Computed values

Within HSE06 ΔSCF on r²SCAN geometries, a Ga atom (with a share of the trapped electrons; neighbours O at 1.88, 1.90 and 1.91 Å; nearest metal Ga at 2.41 Å; 4.21 Å from the defect) at interstitial H (charge -1; as a hydroxyl; nearest metals Zn at 2.2 Å, Zn at 2.5 Å, Ga at 2.7 Å, Ga at 2.8 Å and Ga at 3.0 Å) in non-crystalline Ga-Zn oxide of metal composition Ga:Zn = 1:1 (remark: not checked against measurements; a learned potential made the glass; metals trap two of the electrons; without the cell's charged background, about 0.2 eV higher per unit of positive charge) is found to have a core-electron binding energy shift ΔCEBE of Ga 2p from the Ga mean in the defect-free film of -0.86 eV.
gaseous InBr3(NHMe2) (name: tribromo(dimethylamine)indium) was studied in binary-encounter-Bethe (BEB) theory on G0W0 levels//ωB97X-D3(BJ) (remark: not checked against measurements), where its electron-impact total ionization cross section (TICS) at 100 eV equals 24.0 Å², its electron-impact total ionization cross section (TICS) at 200 eV equals 18.7 Å², its electron-impact total ionization cross section (TICS) at 500 eV equals 10.9 Å² and its electron-impact total ionization cross section (TICS) at 1000 eV equals 6.58 Å².
The reaction Si-Si + NH3 → Si-NH2 + H-Si of one molecule with one Si-Si bond in Si-rich a-SiN:H with 13 at.% H (Si₅₂N₅₆H₁₆ model) (bond length 2.37 Å (site chosen for a low product energy), attacked Si bonded to 3 N and 1 Si, leaving Si bonded to 3 N and 1 Si, angles to the bond 98°, 98° and 117°) was studied in transition-state theory on r²SCAN+rVV10 (remark: not checked against measurements; the glass is a bond-switching model; other bonds change too; includes the molecule's move from another atom, where it may react more easily; no tunnelling or back reaction), where its lg A at 25 °C (prefactor A in s⁻¹, incl. ZPVE contribution) equals 15.5, its log10 of the reaction rate constant k in s⁻¹ at 400 °C, starting from the molecular precursor state beside the bond equals 0.4, its lg A at 400 °C (prefactor A in s⁻¹, incl. ZPVE contribution) equals 14.2, its log10 of the reaction rate constant k in s⁻¹ at 900 °C, starting from the molecular precursor state beside the bond equals 5.9 and its lg A at 900 °C (prefactor A in s⁻¹, incl. ZPVE contribution) equals 13.8.
Within LAK on r²SCAN geometries, an O atom (bonded to 1 In, 1 Ga and 1 Zn; 2.81 Å from the defect) at an O vacancy holding one H (charge +1; as H on metal; the missing O was bonded to 2 Ga and 1 Zn; nearest metals Ga at 1.6 Å, Zn at 2.6 Å, Ga at 2.7 Å, Ga at 2.9 Å and Ga at 3.1 Å) in amorphous In-Ga-Zn oxide (In:Ga:Zn = 1:2:1) (remark: such values missed their lab check; a learned potential made the glass) is found to have a ¹⁷O quadrupolar coupling constant C_Q of 4.70 MHz.
Within G0W0@ωB97X-D3(BJ)//ωB97X-D3(BJ), gaseous Ta(NtBu)Br2 (name: dibromo(tert-butylimido)tantalum) (remark: not checked against measurements) is found to have an E_B of occupied level 1 (numbered from the HOMO, degenerate levels grouped) of 8.1 eV, an E_B of occupied level 2 (numbered from the HOMO, degenerate levels grouped) of 9.5 eV, an E_B of occupied level 3 (numbered from the HOMO, degenerate levels grouped) of 10.0 eV, an E_B of occupied level 4 (numbered from the HOMO, degenerate levels grouped) of 11.1 eV, an E_B of occupied level 5 (numbered from the HOMO, degenerate levels grouped) of 11.3 eV and an E_B of occupied level 6 (numbered from the HOMO, degenerate levels grouped) of 12.1 eV.
The reaction Si-O + NH3 → Si-NH2 + H-O of one molecule with one Si-O bond in TiSi₂O₆ glass (for one representative 1.61 Å Si–O bond, attacked Si coordinated by 4 O, leaving O by 2 Si, Si–O–Si angle 134°) was studied in transition-state theory on r²SCAN+rVV10 (remark: not checked against measurements; a learned potential made the glass; other bonds change too; includes the molecule's move from another atom, where it may react more easily; the attacked bond doesn't fully break; no tunnelling or back reaction), where its lg A at 25 °C (prefactor A in s⁻¹, incl. ZPVE contribution) equals 14.2, its lg A at 400 °C (prefactor A in s⁻¹, incl. ZPVE contribution) equals 13.4 and its lg A at 900 °C (prefactor A in s⁻¹, incl. ZPVE contribution) equals 13.2.
bond scission in SiH₂Cl₂* yielding SiHCl₂* + H* on Si-terminated NbSi₂(101̄2) after adsorption of an additional 13.7 Si atoms nm⁻² (slab cell with a surface area of 1.53 nm²) was studied in harmonic transition-state theory on r²SCAN+rVV10//rev-vdW-DF2 (remark: the same calculation in rev-vdW-DF2 missed its lab check on clean surfaces' barriers; the surface itself rearranges; the layer has a lower arrangement that the search missed), where its lg(k_rev/s⁻¹) at 300 °C, site-normalised, unit coverages equals -2.2.
An O atom (bonded to 3 Ga; 3.32 Å from the defect) at an O vacancy (charge 0; the missing O was bonded to 2 Ga and 1 Zn; nearest metals Zn at 1.6 Å, Ga at 1.7 Å, Ga at 1.7 Å, Ga at 3.2 Å and Ga at 3.7 Å) in non-crystalline Ga-Zn oxide of metal composition Ga:Zn = 5:1 was studied in LAK on r²SCAN geometries (remark: such values missed their lab check; a learned potential made the glass), where its ¹⁷O quadrupolar coupling constant C_Q equals 4.39 MHz.
Within HSE06 ΔSCF on r²SCAN+rVV10 geometries, a surface Hf atom (bonded to 5 O and 2 F, and to O of the adsorbate; 1.4 Å below the adsorbate-free surface's top heavy atom) beside reacted hexafluoroacetylacetone (enol) (split into C5HF6O2 (on Hf) and H (on O)) on fluorinated monoclinic HfO2(001), with 7.6 bridging F per nm² (coverage 0.95 per nm²) (remark: its lab check passed, but had no case like this; one of several forms of this termination; the surface is metastable, as it has a lower form; other products may be lower; less sure for a transition metal in a compound) is found to have a Hf 4f7/2 binding energy shift relative to the substrate peak of 0.82 eV.
Ti on Mg's site next to a vacancy of O in MgO [Fm-3m] (charge -1, spin 3/2, about C4v symmetry, nucleus: Ti with 5 O at 2.23 to 2.36 Å, part of the defect and with the most spin) was studied in HSE06 (remark: transition-metal guests' couplings missed their lab check; much of the isotropic part may be the PAW potential's error; the orbital term is left out, and may be large), where its isotropic part of the ⁴⁷Ti hyperfine tensor equals 19.0 MHz.
Within rev-vdW-DF2, an ordered monolayer of C6H6O (R-OH → RO* + ½ H2, R = phenyl) on bare W(110) (4.72 molecules per nm², 2 per cell) (remark: this kind of calculation missed its lab check; such changes were mostly too negative; a ring has leant over, and binds through its carbons) is found to have a work function difference (coated minus uncoated) of -1.23 eV.
Al on Si's site next to S on O's site in α-quartz SiO2 [P3221] (charge +2, spin 1/2, about C1 symmetry) was studied in HSE06, where its total spin population on the Al atoms equals 0.00 electrons, its total spin population on the O atoms equals 0.27 electrons, its total spin population on the S atoms equals 0.73 electrons and its total spin population on the Si atoms equals 0.00 electrons.
Within TASK on r²SCAN+rVV10 geometries, 2H-WSe2 (P63/mmc) with Fe on 4.17% of the W sites (6.7×10²⁰ cm⁻³) (bulk layered crystal, periodic array of neutral dopants, at the undoped r2SCAN+rVV10 lattice, site symmetry -6m2, no spin-orbit coupling) (remark: not checked against measurements; another form is close in energy, and other methods may prefer it; the valence band edge is ill-defined) is found to have a theoretical mean energy of the in-gap dopant band (majority spin, VBM = 0) of 0.71 eV, a theoretical in-gap impurity band minimum above the VBM (majority spin) of 0.57 eV, a theoretical height of the majority-spin in-gap dopant band top above the VB edge of 0.93 eV, an electron occupancy of the in-gap impurity band in the majority-spin channel of 0.0 %, a projection of the spin-up (majority) in-gap impurity band onto the Fe atom of 4 % and a weight on the first coordination shell of Fe of the majority-spin impurity band (IB) within the bandgap of 13 %.
The point defect Oᵢ in ZrHfO₄ [No. 7] (net spin moment: 0 μB for charge 0, 1 μB for charge -1) was studied in HSE06 (remark: a lower electronic state was found; one charge is never the lowest (negative U); the host also self-traps holes; from an extrapolated curve; such barriers missed their lab check, and real ones can be far lower), where its Marcus barrier height for hole trapping at the defect with charge -1 equals 0.02 eV.
CH₃O on acac-precovered Mo(110) (2.3 acac/nm²) (1.75 nm² cell, acac: acetylacetonate) was studied in optB88-vdW//rev-vdW-DF2 (remark: the same calculation in rev-vdW-DF2 missed its lab check on clean surfaces; the layer has a lower arrangement that the search missed), where its ΔE_f (vs. CH₄(g), H₂O(g), H₂(g)) equals -0.32 eV.
Within r²SCAN, an O atom (bonded to 1 Ga and 2 Zn; 3.45 Å from the defect) at an O vacancy (charge 0; the missing O was bonded to 2 Ga and 1 Zn; nearest metals Ga at 1.5 Å, Ga at 1.7 Å, Zn at 2.6 Å, Zn at 3.2 Å and Ga at 3.6 Å) in non-crystalline Ga-Zn oxide of metal composition Ga:Zn = 2:1 (remark: such values missed their lab check; a learned potential made the glass) is found to have a ¹⁷O quadrupolar coupling constant C_Q of 4.97 MHz and an electric field gradient asymmetry parameter of 0.50.
Within optB88-vdW on rev-vdW-DF2 geometries, an ordered monolayer of the carboxylic acid C12H22O2 (R-COOH → RCOO* + ½ H2, R = undec-10-enyl) on bare Rh(111) (4.6 molecules per nm², 2 per cell) (remark: not checked against measurements) is found to have an average reaction energy per adsorbate (uncoated surface and gas as reference, negative = favourable) of -2.14 eV.
Within B3LYP-D4/C-PCM, the intermediate formed during Al–Sb scission of the AlSb model cluster AlCl₂(H₂O)-SbH₂ by aqueous H₃PO₄ (3 further explicit waters, etchant at 1 mol/L, a path on which the metal first binds the new group; at this point: with the bond whole and a new group other than water on the metal) is found to have a r(Al–Sb_leaving) of 2.650 Å.
Within r²SCAN on r²SCAN+rVV10 geometries, the reaction P=O + H2 → P(H)-OH of one molecule with one P=O bond in P2O5-SiO2 glass with an atomic ratio Si:P of 8:1 (model composition Si₃₂P₄O₇₄) (min. found across such bonds) (remark: the same calculation in r2SCAN+rVV10 missed its lab check on reaction energies; the glass is a bond-switching model) is found to have a reaction energy ΔE referenced to the isolated molecule and the bare glass, negative if favorable of 0.64 eV.
the protolytic elimination of HF from PtH₂F₄ + H₂ to form PtH₃F₃ in the gas phase was studied in PBE0-D3(BJ)//ωB97X-D3(BJ) (remark: the same calculation in ωB97M-V missed its lab check on transition metals' reaction enthalpies; a species has a lower, rearranged form; strong spin-orbit coupling is left out), where its H(products) − H(reactants) at 298 K equals 208.5 kJ mol⁻¹.
Within RPBE//rev-vdW-DF2, HCOOH on acac-precovered Ru(0001) (2.5 acac/nm²) (1.59 nm² cell, acac: acetylacetonate) (remark: the same calculation in rev-vdW-DF2 missed its lab check on clean surfaces) is found to have a binding energy to the surface (negative if bound) of 0.46 eV.
The V_O–Si_Hf pair in zircon-type HfSiO₄ (charge -1, spin 1/2, about C1 symmetry, nucleus: Si with 3 O at 1.74 to 1.76 Å, part of the defect and with the most spin) was studied in DD-PBE0 on HSE06 geometries (remark: the isotropic part lacks core polarization), where its isotropic ²⁹Si hyperfine parameter A_iso equals -2421 MHz and its anisotropic HF interaction constant b for ²⁹Si (defined by A∥ = a + 2b) equals -49.8 MHz.
Within r²SCAN+rVV10, polar Pca2₁ Hf₀.₅Zr₀.₅O₂ containing Ba on 6.25% of cation sites together with compensating O-site vacancies on 3.12% of O sites (coherent with the (001) plane of the polar phase at +2% biaxial strain, in its own most stable orientation, one SQS supercell (Hf₁₅Zr₁₅Ba₂O₆₂)) (remark: not checked against measurements) is found to have a short lattice constant of the pseudocubic cell of 4.993 Å, an intermediate pseudocubic lattice parameter of 5.136 Å and a maximum pseudocubic lattice parameter of 5.403 Å.
Within rev-vdW-DF2, a single Pt adatom on bare TiC(100) (remark: the same calculation in r2SCAN+rVV10 missed its lab check on metal adatoms) is found to have an E_b of the adatom relative to the free atom (negative = bound) of -4.834 eV.
Within optB88-vdW//rev-vdW-DF2, the reaction CH3CH(CH3)NC(CH2)NC(CH3)CH3* → CH3CH(CH3)NC(CH2)NC(CH2)CH3* + H* on Al/Cu-terminated η2-CuAl(001) (axes b < c < a) (remark: the same calculation in rev-vdW-DF2 missed its lab check; the barrier may be far too high, as the path may not begin at the reactant's lowest pose) is found to have an energy barrier for the surface reaction from the adsorbed initial state of 0.80 eV.
Within PBEsol on HSE06 geometries, Ir on Si's site in beta-Si3N4 [P63/m] (charge -2, spin 1/2, about C1 symmetry, nucleus: Si with 4 N at 1.63 to 1.75 Å, 3.16 Å from the atom with the most spin) (remark: the ground state is unsure; the isotropic part lacks core polarization) is found to have an isotropic ²⁹Si hyperfine parameter A_iso of -9.73 MHz and an anisotropic HF interaction constant b for ²⁹Si (defined by A∥ = a + 2b) of -1.14 MHz.
Within HSE06-D3(BJ)//r²SCAN+rVV10, the ligand transfer F* + Al(CH3)3 → CH3* + AlF(CH3)2, which hands CH3 to a top Al atom (originally bonded to 3 O and 3 F; already with 2 CH3 in place of as many F) on fluorinated α-Al₂O₃ (0001) surface with an F coverage of 15.3 nm⁻² (1.37 nm² slab cell) (remark: not checked against measurements) is found to have an adsorption energy E_ads prior to reaction, with negative values for exothermic adsorption of -0.57 eV.
The reaction Br* + H* → HBr(g) (recombinative desorption) at the two atoms of the upper terrace's last dimer (Ge-Br and Ge-H) on otherwise clean Si(001)-2×1 with rebonded SB steps (4.73 nm² cell) was studied in RPBE//r²SCAN+rVV10 (remark: r2SCAN+rVV10 missed its lab check on barriers; a structure isn't fully relaxed; no saddle was found; the steps were kept buckled, though a level form with spins is lower in some methods), where its activation energy E_a equals 1.48 eV.
the aqueous oxidation of the Si-C bond in Si(OH)F₂-CH₂SiH₃, a cluster model of SiC or SiCO, by H₂O₂ with F⁻ (3 extra waters included explicitly, relative to the preassociated etchant at 1 M, multistep oxidation path) was studied in B3LYP-D4/C-PCM (remark: this method missed its lab check), where its ΔG(lower → upper point) at T = 25 °C using the barrier-determining pair from ωB97M-V equals 115.9 kJ mol⁻¹.
cyclo[C(CH₃)CH₂CH₂CH₂CH₂](ads) on HfSi(210) (Si-terminated, axis convention b < c < a) was studied in rev-vdW-DF2, where its net atoms-in-molecules (AIM) charge of the adsorbate equals -0.63 e, its adsorption-induced work function shift Δφ for a surface area of 1.07 nm² per adsorbate equals -0.70 eV and its wavenumber of the stiffest harmonic adsorbate mode equals 2997 cm-1.
Within r²SCAN, the Pt_Si–Bi_Si pair in diamond cubic Si [No. 227] (in the q = +1 charge state) (remark: such values missed their lab check; the ground state's spin is unsure; one k-point can split like atoms by about 0.3 eV; the frozen core may make Si's shifts 10 to 20% too large) is found to have a ΔE_B(Si 2p) relative to the perfect crystal (initial state, mean of 2 atoms 2.9 Å from the defect centre) of 0.62 eV, an initial-state Si 2p BE shift vs. pristine bulk (one atom at 3.2 Å from the defect center, lower-valued of 2 distinct environments there) of 0.03 eV, an average initial-state Si 2p core-level shift (CLS, binding-energy scale) from pristine bulk for 2 atoms in the shell 3.2 Å from the defect center, higher in value of the shell's 2 environments of 0.52 eV, a Si 2p E_B(defective) − E_B(pristine) in the initial-state picture for an atom 3.4 Å from the defect centre of 0.38 eV, a ΔE_B(Si 2p) relative to the perfect crystal (initial state, mean of 5 atoms 4.0 Å from the defect centre) of 0.32 eV and a ΔE_B(Si 2p) relative to the perfect crystal (initial state, mean of 2 atoms 4.1 Å from the defect centre) of 0.28 eV.
Within DD-r²SCAN, Tc incorporated on the Ga sublattice in GaAs (gallium monoarsenide) (M_tot = 1 μ_B at q = +1, M_tot = 0 μ_B at q = 0) is found to have a ΔQ (+1/0) of 1.03 amu^½ Å and a largest atomic displacement between the +1 and 0 charge states of 0.04 Å.